Simulation summary

- monoclinic RuPt [C2/m, No. 12]: DFT (PBE) (remark: doubtful: it includes the strain energy of another functional's geometry) enthalpy of mixing ΔH_mix with respect to pure P63/mmc ruthenium and P63/mmc platinum 52.82 meV per atom